First-principles data

Within r2SCAN meta-GGA, SrCu4Ag8 in I4/mmm is found to have a states at the Fermi level per eV per atom of its element (Sr 4d) of 0.43, a states at the Fermi level per eV per atom of its element (Cu 3d) of 0.093 and a states at the Fermi level per eV per atom of its element (Ag 4d) of 0.038.
VRhIr2 in Ama2 was studied in r2SCAN meta-GGA, where its states at the Fermi level per eV per atom of its element (V 3d) equals 0.32, its states at the Fermi level per eV per atom of its element (Rh 4d) equals 0.41 and its states at the Fermi level per eV per atom of its element (Ir 5d) equals 0.36.
Ge3 La2 Rh4 Zn1 in P-4m2 was studied in r2SCAN meta-GGA, where its states at the Fermi level per eV per atom of its element (La 5d) equals 0.88, its states at the Fermi level per eV per atom of its element (La 4f) equals 0.11, its states at the Fermi level per eV per atom of its element (Rh 4d) equals 0.53, its states at the Fermi level per eV per atom of its element (Zn 3d) equals 0.018, its states at the Fermi level per eV per atom of its element (Ge 4s) equals 0.042 and its states at the Fermi level per eV per atom of its element (Ge 4p) equals 0.56.
Within r2SCAN meta-GGA, Mg1 Rh1 Zn1 Zr1 in F-43m is found to have a states at the Fermi level per eV per atom of its element (Zr 4d) of 1.39, a states at the Fermi level per eV per atom of its element (Rh 4d) of 0.45 and a states at the Fermi level per eV per atom of its element (Zn 3d) of 0.025.